Calculated properties

Within r2SCAN, K6Cd2O5 [Cm, no. 8] is found to have a conduction-band density-of-states effective mass of 0.52 m₀, a conduction band effective density of states N_c at 300 K of 9.3e+18 per cm³, an energy distance from the lowest conduction band to the next of 1.49 eV, a valence-band hole effective mass of 22 m₀, a hole density-of-states effective mass of 18 m₀ and an effective density of states for holes at T = 300 K of 1.9e+21 per cm³.
Within r2SCAN, SrMg2Pd2 [I4/mmm, no. 139] is found to have a heat of formation of -0.58 eV/atom.